Computed values

[hybrid DFT (HSE06)] near-interface In dangling bond back-bonded to two As and two O atoms at Al2O3 on In-terminated InAs(001), 1.0 Å into the InAs from interface 1, the upper cation-terminated (001) face of InAs against Al2O3, Fermi level at the VBM of InAs, against H2 molecules (remark: one site in one model; not converged with the cell's size; not checked against measurements): E^f (q = +1), H-passivated site as reference = -1.90 eV